Simulation summary

- Sc4Bi3Te (Cmmm, No. 65), (201) surface plane: r²SCAN+rVV10 surface energy per unit area 0.61 J m⁻²
- Hf2Au (I4/mmm), (103) surface: r2SCAN surface energy per unit area 1.81 J m⁻²
- Lu7Fe2Te2 (Imm2, No. 44), (051) surface plane, non-spin-polarized: r2SCAN surface energy per unit area 0.92 J m⁻²
- FeCo3Al2 (P4/mmm, No. 123), (001) surface plane: r2SCAN surface energy per unit area 2.65 J m⁻²
- Bi2SnSe4 (R-3m, No. 166), (0001) surface plane: r2SCAN surface energy per unit area 0.04 J m⁻²
- LaAl12 (I4/mmm, No. 139), (101) surface plane: r2SCAN surface energy per unit area 0.94 J m⁻²
- Ba8Sr7WO4(O2)14 (P1), (11-1) surface: r2SCAN (remark: perhaps lowered by a distortion) surface energy per unit area 0.34 J m⁻²
- Ti2Ni3Si (P63/mmc), (10-13) surface, no spin: PBEsol surface energy per unit area 2.52 J m⁻²